First-principles data

YSc$_{4}$O in Cmcm was studied in phonons alone in r2SCAN, at 300 K, where its r2SCAN electron mean free path at 300 K, including any spin-orbit correction equals 2.2 nm and its ρ$_{ph}$(300 K) equals 113.17 μΩ·cm.

Within phonons alone in r2SCAN, at 300 K, MgSc$_{2}$S$_{3}$ in P$\bar{3}$m1 is found to have a r2SCAN electron mean free path at 300 K, including any spin-orbit correction of 4.3 nm and a ρ$_{ph}$(300 K) of 70.18 μΩ·cm.

Within phonons alone in r2SCAN, at 300 K, Sc3InN2 in P63/mmc is found to have a r2SCAN electron mean free path at 300 K, including any spin-orbit correction of 9.6 nm and a ρ$_{ph}$(300 K) of 17.75 μΩ·cm.

ZrRu$_{3}$C in Pm$\bar{3}$m was studied in phonons alone in r2SCAN, at 300 K, where its r2SCAN electron mean free path at 300 K, including any spin-orbit correction equals 19.7 nm and its ρ$_{ph}$(300 K) equals 11.53 μΩ·cm.

Na$_{6}$Ag$_{7}$ in R$\bar{3}$m was studied in phonons alone in r2SCAN, at 300 K, where its r2SCAN electron mean free path at 300 K, including any spin-orbit correction equals 22.1 nm and its resistivity due to phonon scattering at 300 K, calculated with the r2SCAN functional and any correction for spin-orbit interaction equals 7.21 μΩ·cm.

Within the Boltzmann equation for a metal (on r2SCAN's electron-phonon coupling, with PBEsol's spin-orbit correction), ordered Ba$_{0.5}$Ca$_{0.5}$Sn in Cmcm is found to have a r2SCAN electron mean free path at 300 K, including any spin-orbit correction of 5.5 nm, a resistivity due to phonon scattering at 300 K, calculated with the r2SCAN functional and any correction for spin-orbit interaction of 121.01 μΩ·cm, a r2SCAN square-wire resistivity ρ (w = 8 nm, T = 300 K, any SOC correction included) of 141.9 μΩ·cm, a Drude relaxation time at 300 K of 15.3 fs, a r2SCAN electrical resistivity anisotropy ratio (max/min, including any SOC correction) of 1.65 and a lowest principal value of ρ$_{e}$-ph at 300 K from r2SCAN with any correction for spin-orbit interaction of 95.37 μΩ·cm.

Within phonons alone in r2SCAN, at 300 K, Pd$_{5}$InSe$_{2}$ in I4/mmm is found to have a r2SCAN electron mean free path at 300 K, including any spin-orbit correction of 5.0 nm and a resistivity due to phonon scattering at 300 K, calculated with the r2SCAN functional and any correction for spin-orbit interaction of 56.72 μΩ·cm.

CrB-type VB was studied in phonons alone in r2SCAN, at 300 K, where its r2SCAN electron mean free path at 300 K, including any spin-orbit correction equals 14.7 nm and its resistivity due to phonon scattering at 300 K, calculated with the r2SCAN functional and any correction for spin-orbit interaction equals 10.10 μΩ·cm.